Calculated properties

Crystal & Case & Theory & Remark & Bond length between adsorbate O and surface Ti [Å] & z − z(top heavy atom of the adsorbate-free surface) [Å] \\
\hline
bare TiN(100) & O atom (bonded to Ti of the surface) of adsorbed atomic O, coverage 0.86 per nm² & r²SCAN+rVV10 & a bond of the surface opens & 1.64 & 2.1 \\